Formula, Symmetry, Theory, Reflectance at a wavelength of 450 nm [%], Reflectance at a wavelength of 550 nm [%], Reflectance at a wavelength of 633 nm [%], Reflectance at a wavelength of 650 nm [%]
AuPdMgY, No. 216, DFT-r2SCAN, 33, 62, 81, 82
ZnBa, No. 221, DFT-r2SCAN, 69, 60, 52, 50